First-principles data

bare MgO(100), surface Mg atom (bonded to 5 O, and to C of the adsorbate; level with the adsorbate-free surface's top heavy atom) beside intact adsorbed AlMe3, coverage 0.71 per nm²
functional: r2SCAN ΔSCF on r2SCAN+rVV10 geometries
remark: its lab check passed, but had no case like this
Mg 2p3/2 binding energy shift relative to the substrate peak: 0.68 eV
Mg 2p3/2 XPS shift due to initial-state effects, measured from the substrate's own peak: 0.53 eV
screening component of the substrate-referenced magnesium 2p3/2 binding-energy shift: 0.15 eV